DFT results

r2SCAN meta-GGA predicts that K$_{2}$Nb$_{4}$O$_{11}$ (P$\bar{1}$) has a computed bandgap energy of 2.4 eV.
r2SCAN meta-GGA predicts that Ge3O5 (P1) has a volumetric mass density of 4.35 g/cm³, a formation energy with respect to competing phases of 109 meV atom⁻¹ and a crystal binding energy relative to isolated atoms of 4.83 eV atom⁻¹.
a test of r2SCAN+U's magnetic order (no splitting calculated) gives Ga$_{4}$VO$_{8}$ (C2/m) (remark: not an altermagnet) an average altermagnetic splitting ⟨ΔE⟩ from HSE06 of 0.000 eV.
r2SCAN meta-GGA predicts that a VS(10$\bar{1}$0) slab (P6$_{3}$/mmc) has a VBM depth below vacuum of 4.9 eV.